Computed values

1. SnPtSe3S, free-standing 2D crystal: hybrid DFT (HSE06) (remark: doubtful: it includes the strain energy of another functional's geometry) mixing energy relative to isostructural SnPtS4 and SnPtSe4 sheets 13.33 meV/atom